DFT results

At the r²SCAN molecular dynamics level, the recoil ejection of S from the surface of ML MoS2 (outermost S atom with 3 S-Mo bonds to the surface, 6.535 eV recoil along the outward surface normal, 1.40 nm² cell, 0 K, single trajectory) shows a magnetic moment within the S's atomic spheres (at 8.77 fs) of 0.00 μB, a magnetic moment within the S's atomic spheres (at 19.62 fs) of 0.00 μB, a magnetic moment within the S's atomic spheres (at 35.22 fs) of 0.00 μB, a magnetic moment within the S's atomic spheres (at 55.25 fs) of 0.99 μB and a magnetic moment within the S's atomic spheres (at 84.97 fs) of 1.08 μB.